{"formula": "Fe", "sg": "R-3m", "case": "(0001) surface, 19.3 Å film", "xc": "DFT-HSE06", "calculated energy gap [eV]": 0.0, "experiment": "bulk Fe (phase not stated): band gap 0 eV (a metal, no gap)"}
{"formula": "LiTl₄F₅", "sg": "I4/m", "case": "O-on-F substitution (2-fold site), site fraction 1/15", "xc": "HSE03", "calculated maximum gap around the Fermi energy [eV]": 2.696, "calculated HOMO-LUMO gap [eV]": 0.000}